GaN (P63mc), Sn_Ga at an a-type edge threading dislocation, Burgers vector 1/3⟨11-20⟩, line along [0001], glide plane (1-100), core structure: 5/7 ring, one defect per 10.4 Å of line by HSE06 on r2SCAN geometries (remark: not checked against measurements) → thermodynamically stable defect charge state at the core, EF at 51% of the band gap above the VBM 1 e, lowest-formation-energy charge state in the bulk crystal, EF − EV = 51% of Eg 1 e, Fermi level above the bulk VBM at which the defect at the core changes between charge states +1 and 0 2.21 eV, Fermi level above the bulk VBM at which the defect at the core changes between charge states 0 and -1 2.23 eV
an extra Ru atom in amorphous Hf2Si2O5N2, Fermi level at mid-gap by HSE06 on r2SCAN geometries (remark: not checked against measurements; a learned potential made the glass) → energetically favoured charge state 1 e
Mo atom dissolved interstitially in amorphous SiBCN with 8% H content, EF = Eg/2 above the VBM by r2SCAN (remark: not checked against measurements; the glass is a bond-switching model; no lower charge was tried; the guest binds to a flaw of the glass in some cells) → energetically favoured charge state 0.00 e
single interstitial Cu atom in a-La2O3, EF = Eg/2 above the VBM by DD-PBE0 on r2SCAN geometries (remark: not checked against measurements; a learned potential made the glass) → energetically favoured charge state 1 e
single interstitial K atom in a-SrTiO3, EF = Eg/2 above the VBM by r2SCAN (remark: not checked against measurements; a learned potential made the glass) → energetically favoured charge state 1 e
additional Ru atom in BPSG containing three B and two P atoms for every 14 Si atoms, EF = Eg/2 above the VBM by DD-PBE0 on r2SCAN geometries (remark: not checked against measurements; the glass is a bond-switching model) → energetically favoured charge state 1 e
single interstitial Li atom in a-SiO2, EF = Eg/2 above the VBM by r2SCAN+rVV10 on r2SCAN geometries (remark: not checked against measurements; a learned potential made the glass) → energetically favoured charge state 1 e
Si (Fd-3m), interstitial Al at the Frank partial of interstitial type, Burgers vector 1/3⟨111⟩, line along ⟨110⟩, fault plane (111), core structure: 5/7 ring, with every atom fourfold, one defect per 15.4 Å of line by HSE06 on r2SCAN geometries (remark: not checked against measurements) → stable q (core site, EF − EV = Eg/2) -1 e, lowest-formation-energy charge state in the bulk crystal, EF at midgap 1 e, Fermi level above the bulk VBM at which the defect at the core changes between charge states +1 and -1 0.54 eV, charge transition level ε(+2/+1) in the bulk, relative to the VBM 0.22 eV